Calculated properties

Within r²SCAN, intermetallic NbCuNi6 in Cmmm, No. 65 ((001) plane strained biaxially by -1%) is found to have a distance from niobium to the furthest atom in its first coordination sphere of 2.576 Å and an out-of-plane strain ε_⊥ for the (001) orientation of 0.947 %.
NbVN2 in Imm2 (-1.2% uniaxial strain along [001]) was studied in GGA-PBEsol, where its distance from niobium to the furthest atom in its first coordination sphere equals 2.153 Å and its average Poisson strain equals 0.274 %.
Within r²SCAN, intermetallic Nb2Pd in Fmmm, No. 69 ((100) plane strained biaxially by +1%) is found to have a distance from niobium to the furthest atom in its first coordination sphere of 3.154 Å and an out-of-plane strain ε_⊥ for the (100) orientation of -1.409 %.
Within r²SCAN, TaNbMo8 in Cmmm is found to have a distance from niobium to the furthest atom in its first coordination sphere of 2.787 Å.
intermetallic NbPt2 in Immm, No. 71 (+1% axial strain in the [010] direction) was studied in r²SCAN, where its distance from niobium to the furthest atom in its first coordination sphere equals 2.844 Å and its average Poisson strain equals -0.384 %.
barium calcium niobium oxide (Ba2CaNbO6) in C2/m, No. 12 (-1.5% axial strain in the [100] direction) was studied in r²SCAN, where its distance from niobium to the furthest atom in its first coordination sphere equals 1.988 Å and its average Poisson strain equals 0.433 %.
Within r²SCAN, Nb3Ta3As3Sb2P in C2, No. 5 ((001) plane strained biaxially by -1.5%) is found to have a distance from niobium to the furthest atom in its first coordination sphere of 2.740 Å and an out-of-plane strain ε_⊥ for the (001) orientation of 0.654 %.
Within r²SCAN, NbRh5 in Cmmm is found to have a distance from niobium to the furthest atom in its first coordination sphere of 2.734 Å.